1. ScYZn6 (#123), Ag_{Zn} center (next to 2 Sc, 2 Y and 10 Zn), 1 in 24: PBEsol density of electronic states g(E) within roughly 0.4 eV on either side of the Fermi level 0.284 states/eV per atom
2. BrI2KSr (#63), Sr_{I}^{0} center, 30-atom cell: HISS computed width of the largest electronic gap close to E_F 3.177 eV, cell spin magnetic moment 1 Bohr magnetons, highest spin magnetic moment among all atomic sites 0.168 Bohr magnetons
3. AsPd5Pt (#123), Ga_{As} center, 1 in 4: SOGGA (remark: doubtful: it includes the strain energy of another functional's geometry) ΔE_sub -0.1 eV
4. (110) ordered CdSe0.5Te0.5 surface (#122), 4.4 Å film: r2SCAN ionization potential (IP) 5.8 eV
5. AgAuSb2Sn2 (#29): PET-MAD-S 1.6 (machine-learned potential) Debye temperature derived from elastic moduli 147.5 K
6. Ga2O3 (Pbcn), (100) surface, 7.4 Å film: GW (G0W0@r2SCAN) computed band gap E_g 5.1 eV [experimental value: bulk Ga2O3 (β, C2/m): optical gap 4.7 eV (single crystal, (100) face, UV transmission)]
7. CGeSi2 (#5): HSE06 computed minimum direct band gap 0.719 eV
8. CsRb2OsO4 (I-4m2), Ru substituting for Os, 1 in 4: MACE-MPA-0 (machine-learned potential) ΔE_sub 0.8 eV
9. Mn2B (I4/mcm), P substituting for B, 1 in 8: LDA (remark: doubtful: it includes the strain energy of another functional's geometry) ΔE_sub 0.5 eV
10. ordered InP0.5As0.5 (#25), In_{P}^{0} center (site 2 of 3), 32-atom cell, from the pure elements: SevenNet-l3i5+D3(BJ) (machine-learned potential) formation energy E_f 1.7 eV
11. (100) Ba4I5Sb surface (#12), 10.1 Å film: optPBE-vdW (remark: doubtful: it includes the strain energy of another functional's geometry) specific surface energy 0.2 J/m²
12. Cl6InTiTl2 (#148): HSE12 computed electronic gap between occupied and empty levels 3.307 eV, highest spin magnetic moment among all atomic sites 0.885 Bohr magnetons
13. InRu2Y3 (#123), Pb_{In} center, 1 in 4: r2SCAN+SOC ΔE_sub 0.0 eV
14. In2Ga13Al9N15P9 (Cm), middle pair: PBEsol density of electronic states g(E) within roughly 0.4 eV on either side of the Fermi level 0.077 states/eV per atom
15. Pd8Si (#139): PET-MAD-S 1.6 (machine-learned potential) formation energy -0.2 eV atom⁻¹
16. AgIrLa2Zn (#2), Ag_{Ir}^{0} center, 30-atom cell: HSE12 density of electronic states g(E) within roughly 0.4 eV on either side of the Fermi level 0.535 states/eV per atom